In<sub>2</sub>AlGaAs<sub>3</sub>Sb (space group Pm) by LDA => average bond length from Ga to its 4 closest atoms 2.508 angstrom, average bond length from Al to its 4 closest atoms 2.512 angstrom
Al<sub>3</sub>In<sub>2</sub>GaP<sub>3</sub>As<sub>3</sub> (space group Cm) by GGA-PBEsol => average bond length from Ga to its 4 closest atoms 2.392 angstrom, average bond length from In to its 4 closest atoms 2.555 angstrom
In2Ga3P2Sb3 (space group Imm2) by r²SCAN => average bond length from Ga to its 4 closest atoms 2.560 angstrom
AlGa<sub>3</sub>PSb<sub>3</sub> (space group Pm) by GGA-PBEsol => average bond length from Ga to its 4 closest atoms 2.583 angstrom, average bond length from Al to its 4 closest atoms 2.588 angstrom